Calculated properties

HSE06 on r2SCAN geometries gives an In atom (neighbours O at 2.01, 2.04, 2.11 and 2.12 Å; nearest metal Ga at 3.05 Å; 2.68 Å from the defect) at an O vacancy (charge +1; the missing O was bonded to 1 In, 2 Ga and 1 Zn; nearest metals Ga at 1.8 Å, Ga at 1.9 Å, In at 2.7 Å, Zn at 2.9 Å and Zn at 3.7 Å) in underdense amorphous InGaZnO4 of density 5.24 g/cm³ (remark: not checked against measurements; a learned potential made the glass; this method's Ga and In couplings were 30 to 70% too small in two measured radicals; the isotropic part lacks core polarization; this form is never the stable one in HSE06) an isotropic hyperfine parameter a for In-115 of -64.8 MHz, a smallest-magnitude principal value of the ¹¹⁵In hyperfine tensor of -60.6 MHz, a principal hyperfine parameter Aii of ¹¹⁵In (second largest in magnitude) of -66.0 MHz and a principal hyperfine parameter Aii of ¹¹⁵In (largest in magnitude) of -67.8 MHz.